Computed values

Compound; System; Theory; Remark; Result
Ru(tmm)(CO)3 adsorbed on Ru/Si-terminated CsCl-type RuSi(110); tmm: trimethylenemethane; rev-vdW-DF2; -; "d_max(Ru-C) within the adsorbate 2.31 Å; internal C-C bond length of the adsorbate 1.44 Å; internal C-O bond length of the adsorbate 1.15 Å"
Ru(CH3C(O)CC(CH3)O)(acac)(CO)2 adsorbed on Al-terminated RuAl(100); acac: acetylacetonate; rev-vdW-DF2; a bond is so stretched that an adsorbate may be little more than its pieces; d_max(Ru-C) within the adsorbate 1.85 Å
Ru(C6H6)(tmm) adsorbed on Ru(0001) precovered with 12.6 O per nm²; 1.59 nm² cell, tmm: trimethylenemethane; rev-vdW-DF2; includes a transfer of charge that depends on the cell, and is probably overstated; "d_max(Ru-C) within the adsorbate 2.30 Å; maximum C–C bond distance in the adsorbate 1.44 Å"